DFT results

We ran vdW-DF3-opt1 on the (10-10) surface of TiRhGe (space group P63/mmc) (11.2 Å film) and found that its density of states within about 0.2 eV of the Fermi energy is 0.789 states/eV per atom. When MoSi4Ta7 (space group C2) (intermediate defect pair) is calculated with HSE12s (remark: doubtful: it includes the strain energy of another functional's geometry), the pair interaction energy (negative = attractive) is -0.088 eV. We ran HSE12 on AlPo2Tl(101) (space group I4/mcm) (5.4 Å thick film) and found that its electron affinity is 3.27 eV. We ran BEEF-vdW on the point defect Ge_Si in CHf2Si (space group P6_3/mmc) (site fraction 1/8) and found that its density of states within about 0.4 eV of the Fermi energy is 0.356 states/eV per atom. When Al2Ga3P3Sb2 (space group R3m) is calculated with HISS+SOC, the calculated band gap is 0.45 eV. When Ni3Rh(100) (space group Pmmn) (8.2 Å thick film) is calculated with r²SCAN, the density of states within about 0.2 eV of the Fermi energy is 1.176 states/eV per atom, the spin polarization ratio near the Fermi energy is -75.25 % and the highest spin magnetic moment among all atomic sites is 0.994 μB. When S substituting for Se in a sheet of Si2Se (1 in 16) is calculated with SG4, the calculated HOMO-LUMO energy gap ΔE_HL is 0.083 eV. When the point defect Re_Ti in tetragonal strontium titanium trioxide (space group I4/mcm) (site fraction 1/8) is calculated with PBEsol (remark: doubtful: the moment doesn't fit the electron count, so bands are partly filled on this k-mesh), the cell spin magnetic moment is 2.506 μB and the highest spin magnetic moment among all atomic sites is 1.004 μB. We ran PBEsol on F6SrZn2 (space group C2/m) and found that its bulk modulus K is 62 GPa. We ran r²SCAN on C3HfNbTi(110) (space group I4mm) (8.9 Å thick film) and found that its surface energy is 1.62 J/m^2. We ran LAK on Ga substituting for Si in B20 NiSi (space group P213) (25% Ga) and found that its density of states within about 0.4 eV of the Fermi energy is 0.283 states/eV per atom. When Ag substituting for Ge in ilmenite-type ZnGeO3 (space group R-3) (1 in 8) is calculated with LDA, the cell spin magnetic moment is 0.999 μB and the highest spin magnetic moment among all atomic sites is 0.324 μB. We ran r²SCAN on IrNi5Zn4(101) (space group P4/mmm) (5.2 Å thick film) (remark: doubtful: the cells may differ in a second way, such as a distortion that only some of them made, so their differences needn't come from the stated change) and found that its surface energy is 2.07 J/m^2. When the point defect Bi_Mn in pyrochlore Mn2O7Sc2 (site fraction 1/8) is calculated with HSE06, the calculated width of the largest electronic gap close to E_F is 1.343 eV, the calculated HOMO-LUMO energy gap ΔE_HL is 1.098 eV, the cell spin magnetic moment is 20 μB and the highest spin magnetic moment among all atomic sites is 2.821 μB. We ran PBEsol on the point defect Cr_Se in ClEuO3Se (space group Pnma) (site fraction 1/4) and found that its a-axis lattice constant is 7.509 Å, its lattice parameter b is 7.151 Å, its unit-cell edge length c is 8.838 Å, its doped-site bond distance d_avg, averaged over the 3 nearest neighbours is 1.634 Å and its change in average atomic volume is 4.002 %. When GaMoO4 (space group I4_1md) is calculated with BEEF-vdW, the magnetic moment per atom is 0.17 μ_B/atom.